At the r²SCAN+rVV10 with HSE06 band edges level, the CaZn2As2(0001)/MgS(100) heterojunction shows a valence band offset E_v(CaZn2As2) − E_v(MgS) of 2.26 eV and a conduction band offset E_c(CaZn2As2) − E_c(MgS) of -0.361 eV. At the r²SCAN+rVV10 with HSE06 band edges level, a RuAl(110)/GdAlO3(100) stack (remark: this method failed a lab check: a barrier's change between two metals on one substrate; 4f levels left out) shows an n-type barrier height of 2.75 eV and a p-type barrier height of 4.09 eV.